Cs2CuInCl6 [No. 225] by PET-OMat-S (machine-learned potential) -> average volume per atom 27.8 Å3/atom
AgCu2Sn [No. 216], at 4 GPa by GGA-PBE -> density of states N(E) averaged over approximately EF ± 0.2 eV 0.210 states/eV per atom, avg. Fermi velocity vF 12.60 10⁵ m/s
Zr2SnPtS8 [No. 12] by GFN1-xTB (tight binding) -> computed bandgap energy 0.27 eV
Sr3ZrTi2O9 [P-3m1], -0.75% biaxial strain in the (11-20) plane by rigid-ion Morse (force field) -> strain energy per atom 1.495 meV per atom, mean in-plane stress σ∥ (positive = tensile) -2.525 GPa
InSc2AlN4 [No. 156] by GGA-PBE -> harmonic average of the effective mass of holes over crystal directions 0.806 m_e
ZnGeO2 [No. 36] by GGA-PBEsol -> crystal density 6.084 g/cc, average nearest-neighbour interatomic distance 1.897 Å, lattice constant b 4.717 Å, cell length c 9.259 Å, avg. NN distance at the Zn site (5 neighbors) 2.188 Å
Ru3Rh2Al5 [No. 123], -1% biaxial strain in the (100) plane by GGA-PBEsol -> average volume per atom 13.0 Å3/atom
Mo2S3Se, free-standing 2D crystal, +2.4% biaxial strain in its plane by GGA-PBEsol (remark: doubtful) -> electron affinity 4.60 eV
In2Ga2AsBi3 [No. 160] by PBE+D3(BJ) -> bulk elastic modulus 41 GPa
LuGaSn [No. 74] by PET-OMAD-S (machine-learned potential) -> modulus of rigidity (Hill average) 21.01 GPa, Young's modulus (Voigt–Reuss–Hill average) 57.06 GPa
GaAlN2 [P3m1], -2% biaxial strain in the (0001) plane by GGA-PBE -> average volume per atom 10.9 Å3/atom
ZrPt3Si3Ge [No. 6], +2% biaxial strain in the (001) plane by LAK -> computed bandgap energy 0.00 eV
pyrite-type tin(IV) oxide [No. 205], at 2 GPa by GGA-PBE -> conduction-band effective mass 0.13 m_e; vs measured: SnO2 (P42/mnm) at ambient pressure: electron mass 0.3 m_e (density-of-states)
CuZn2O3 [No. 8] by GGA-PBEsol (remark: doubtful) -> density of states N(E) averaged over approximately EF ± 0.4 eV 0.484 states/eV per atom, spin polarisation in the vicinity of the Fermi level -13.98 %
Hf2ZrCN2 [No. 5], -1.2% biaxial strain in the (001) plane by SevenNet-0 (machine-learned potential) -> strain energy per atom 4.197 meV per atom, mean in-plane stress σ∥ (positive = tensile) -4.660 GPa
K4SnS4 [No. 215] by r2SCAN+D3(BJ) -> computed smallest valence-to-conduction band gap at the same k-point 2.295 eV
RePtSb [F-43m] by AM05 -> magnetic moment 0.40 μB/atom
GaAl2P3 [C2221] by PET-OMAD-S (machine-learned potential) -> average volume per atom 20.4 Å3/atom
ZnAl2S2Se2 [Cmm2] by DFT-LDA -> average volume per atom 21.2 Å3/atom
ScBN2 [No. 141], at 5 GPa by r²SCAN -> computed smallest valence-to-conduction band gap at the same k-point 0.324 eV
W4S7Se [P3m1] by optB88-vdW -> computed smallest valence-to-conduction band gap at the same k-point 1.279 eV
KScF4 [I-4m2] by GW (G0W0 from PBE) -> computed bandgap energy 10.37 eV
Pb3Ru2O7 [No. 139] by SevenNet-0 (machine-learned potential) -> enthalpy of formation -0.97 eV/atom
Ge11Si [No. 156] by r²SCAN -> computed bandgap energy 0.00 eV